Calculated properties

Compound & Space group & Case & Theory & Remark & Result & lab value \\
\hline
Ba7Ir6O19 & C2/m & - & r2SCAN & - & modulus of elasticity in shear 48 GPa; Young's modulus E 125 GPa & - \\
Be3MgTe8Zn4 & P-4 & - & HSEsol & - & theoretical density 5.30 g/cm3; signed distance to the hull of all other phases (positive above) 26 meV/atom & - \\
Au4Ga3InO8 & P63/mmc & - & r2SCAN & - & theoretical density 10.15 g/cm3; atomisation energy per atom 4.23 eV per atom & - \\
O12V2W3 & Pbcn & - & r2SCAN+U & - & calculated bandgap energy 1.45 eV & - \\
TiNi3 & P63/mmc & - & r2SCAN & - & Fermi speed 2.51 10⁵ m/s & - \\
Fe3O6Ru & R3 & - & r2SCAN+U & the magnetic order is undecided & largest atomic magnetic moment 3.89 Bohr magnetons; magnetization 0.67 T; energy advantage of parallel spin alignment over the best alternative arrangement -92 meV per magnetic atom & - \\
CuSc2Tc & P4/mmm & - & r2SCAN & - & line resistivity at 8 nm linewidth and 300 K (square cross-section, r2SCAN with any spin-orbit coupling correction) 16.3 uOhm cm; Drude scattering time τ at room temperature 12.1 fs; phonon-limited resistivity at 77 K from the Ziman formula (r2SCAN, including any spin-orbit correction) 2.79 uOhm cm; intraband plasma energy at the r2SCAN level 4.79 eV; (1/ρ)(dρ/dT) of the phonon-limited resistivity at room temperature in r2SCAN with any SOC correction 0.362 % per K; resistivity anisotropy ρ_max/ρ_min (r2SCAN, with any spin-orbit correction) 2.43 & - \\
Br4SbSc4Te & P2/m & - & r2SCAN & - & 555 nm reflectivity contrast between light polarizations 10 points & - \\
NaRuO2 & C2/m & (110) surface & r2SCAN & - & γ_surf 1.21 J m-2 & - \\
NiCoO3 & R-3 & - & r2SCAN+U & - & theoretical density 6.21 g/cm3; signed distance to the hull of all other phases (positive above) 63 meV/atom; electronic DOS g(EF) 0.31 per eV per atom & - \\
AlLaZn10 & I41/amd & (001) facet & r2SCAN & - & γ_surf 1.08 J m-2 & - \\
CaNb2O12SrTa2 & P21 & - & r2SCANh, of the electrons alone, at long wavelengths & - & optical anisotropy Δn 0.207; refractive index n 2.118 & - \\
Cu2MgSn & P63/mmc & (21-30) facet & r2SCAN & - & γ_surf 0.82 J m-2 & - \\
smirnite (Bi2O5Te) & - & - & r2SCAN+rVV10 & - & bulk modulus K 54 GPa & - \\
CaSe2Zr & R-3m & - & r2SCAN & - & cell volume per atom 22.6 Å^3/atom & - \\
Au5Tb3Zn6 & Immm & - & r2SCAN & - & phonon contribution to the resistivity at room temperature along the best-conducting axis 22.02 uOhm cm & - \\
MgNi(BO3)2 & R-3 & (10-11) surface, no spin & r2SCAN+U & - & γ_surf 1.86 J m-2 & - \\
Bi2Sb2Sn & P-3m1 & (01-11) facet & r2SCAN & - & γ_surf 0.35 J m-2 & - \\
IrTe2 & P-3m1 & - & rev-vdW-DF2 & - & theoretical density 10.08 g/cm3; signed distance to the hull of all other phases (positive above) 25 meV/atom; electronic DOS g(EF) 0.61 per eV per atom & density 10.3 g/cm³ (X-ray density) \\
Bi6O12Th & P1 & - & r2SCANh & - & calculated bandgap energy 2.61 eV & - \\
CaCd2P2 & P-3m1 & - & an optimally tuned hybrid (PBE-based, with a spin-orbit correction) & - & calculated Eg^dir − Eg (optimally tuned hybrid) 0.00 eV & - \\
Ra3Ac(BO3)3 & R-3 & - & r2SCAN & - & E_form -3.05 eV per atom & - \\
orthorhombic CaZrO3 & Pnma & - & r2SCAN & - & orientationally averaged coefficient of linear thermal expansion αL at room temperature from fully quasiharmonic r²SCAN calculations 8.7 ppm/°C; r²SCAN fraction of the positive part of CTE(300 K) compensated by modes with γi < 0 0.00 %; r²SCAN coefficient of thermal expansion along the direction of lowest expansion at room temperature 2.1 ppm/°C; highest linear thermal expansivity over all directions at room temperature from r2SCAN 12.6 ppm/°C; axial CTE anisotropy Δα (max − min) at room temperature, r2SCAN 10.6 ppm/°C; minimum axial CTE at room temperature (r2SCAN) 2.1 ppm/°C & linear thermal expansion coefficient 10.4 10⁻⁶/K \\
Cs7NaPb8 & Pa-3 & temperature: 300 & r2SCAN+rVV10 & - & lattice thermal conductivity along [001] at room temperature obtained by solving the BTE with r2SCAN force constants 0.14 W m⁻¹ K⁻¹ & - \\